First-principles data

Calculations on CF2 adsorbed on AlN(0001) with OH on 3/4 of the top Al atoms and H2O on the remaining 1/4 (coverage 1.00 per nm², reacted: CHF2 (with H from the surface, on O)) with RPBE-D3//r²SCAN+rVV10 (remark: not checked against measurements; the slab has an unscreened polarization field; the surface is metastable, as it has a lower form; other products may be lower) yield a reaction energy for chemisorption from the gas, with reaction at the surface (negative = exothermic) of -2.70 eV. Calculations on a Pd interstitial (Pd_i) in Pb2ZrTiO6 (lead zirconate titanate 50/50) (space group #160) with DD-RSH-CAM (remark: a lower state may be missing; less sure for a partly filled d or f shell; this method missed its lab check) yield an ε(4+/3+) − Ev of 0.92 eV, an Ec − ε(4+/3+) of 3.50 eV, an ε(3+/2+) − Ev of 1.23 eV, an Ec − ε(3+/2+) of 3.19 eV, an ε(2+/+) − Ev of 2.34 eV and an Ec − ε(2+/+) of 2.08 eV. Calculations on AlMe2(OiPr) adsorbed on bare GaAs(110) (coverage 0.74 per nm², intact) with r²SCAN+rVV10 yield a shortest Al(adsorbate)-As(surface) bond length of 2.60 Å, a shortest O(adsorbate)-Ga(surface) bond length of 2.02 Å, a largest Δd(Al-O) on adsorption of 0.154 Å, a largest Δd(C-O) on adsorption of 0.060 Å and a largest Δd(Al-C) on adsorption of 0.028 Å. Calculations on the gas-phase ion-pair formation e⁻ + V(SiMe3)Cl3 → V(SiMe3)Cl2⁺ (rearranged) + Cl⁻ + e⁻ with r²SCAN-D4//ωB97X-D3(BJ) (remark: not checked against measurements) yield a thermochemical threshold at 0 K of 6.86 eV.